Simulation summary

With DFT-r2SCAN, we obtain for Sc4FeIr3 in I4/mmm a shortest Sc–Ir bond length of 2.77 angstrom and a shortest Sc–Fe bond length of 2.79 angstrom.
With DFT-r2SCAN, we obtain for trigonal C2Ge2Ta3V in P3m1 a shortest V–C bond length of 2.10 angstrom, a shortest Ta–C bond length of 2.19 angstrom, a shortest V–Ge bond length of 2.58 angstrom and a shortest Ta–Ge bond length of 2.70 angstrom.